The [1-12] step on the (110) surface of Rh (space group No. 225) (obtained from the unreconstructed stepped (13 11 -1) surface with single-layer steps and 13.1 Å terraces) was studied in LDA on rescaled PBEsol geometries (remark: the same calculation in r2SCAN+rVV10 missed its lab check; not converged with the slab's thickness or the k-mesh), where its E_step per period along the step equals 299 meV and its ledge energy per unit length equals 65.1 meV/Å.